DFT results

formula; system; theory; remark; result
amorphous SiO2 with 4.1 OH per nm²; "reaction O-[C3H9Si]* + InMe3 → O-InMe2* + [C3H9Si]Me (InMe3 = trimethylindium) at a full inhibitor layer of (dimethylamino)trimethylsilane (bound by SiMe3(NMe2) + H* → SiC3H9* + C2H7N; 2.8 per nm²), 1.45 nm² cell"; optB88-vdW//r²SCAN+rVV10; "not checked against measurements; one patch of a glass that a learned potential made; the slab has a lower form"; "transition-state energy referenced to the reactants at infinite separation 1.47 eV; activation energy E_a referenced to the adsorbed state 2.20 eV; reaction energy with the products still adsorbed, referenced to the separated reactants -0.40 eV; E(separated products) − E(separated reactants) -0.15 eV"
Cu2O(100) with 5.6 bridging OH per 100 Å² (model for the native oxide on copper); "reaction Ru(EtCp)2 → C14H17Ru* + H* (by C-H scission; Ru(EtCp)2 = bis(ethylcyclopentadienyl)ruthenium) at a full inhibitor layer of butylphosphonic acid (bound by BuPO3H2 + OH* → PC4H10O3* + H2O; 5.6 per nm²), less one molecule per cell,, 1.43 nm² periodic slab model"; optB88-vdW//r²SCAN+rVV10; "not checked against measurements; a surface atom is drawn up, over an unknown barrier; from a constrained structure, not a true saddle; the reference layer relaxed to a lower form"; "transition-state energy referenced to the reactants at infinite separation 2.57 eV; activation energy E_a referenced to the adsorbed state 3.56 eV; increase in TS energy caused by the inhibitor, relative to the uninhibited surface, each at its best site 2.08 eV"